DFT results

* α-cristobalite SiO2(101) with 4.9 single silanols per nm², gain peak (mostly the Si-O stretch of O bonded to Si and Zn) in the infrared difference spectrum (after less before, reacting groups only, field normal to the surface, 20 cm-1 line width) of the step Zn-O-H* + Hf(NMe2)4 → Zn-O-Hf(NMe2)3* + HNMe2 (earlier: ZnMe2 binds at O-H and loses Me as CH4, then H2O replaces the grafted group's Me with OH, releasing CH4), 1.6 nm² cell: r2SCAN+rVV10 (remark: such values missed their lab check in r2SCAN+rVV10; the product may have lower forms) harmonic frequency ω 1093 cm-1